Simulation summary

| Crystal | Space group | System | Functional | Remark | Maximum power factor per unit relaxation time (PF/τ) at 300 K [×10¹⁰ W/(m K² s)] | Maximum power factor per unit relaxation time (PF/τ) at 600 K [×10¹⁰ W/(m K² s)] | Maximum power factor per unit relaxation time (PF/τ) at 900 K [×10¹⁰ W/(m K² s)] |
|---|---|---|---|---|---|---|---|
| CaSeO4 | Cmce, no. 64 | n-type conduction | r2SCAN + spin-orbit coupling | - | 3.1 | 8.4 | 15 |
| Rb2Sr(SeO4)2 | R-3m, no. 166 | hole-type charge carriers | HSE06 + spin-orbit coupling | The holes are so heavy that they may hop rather than move in bands, which the calculation assumes | 14 | 16 | 15 |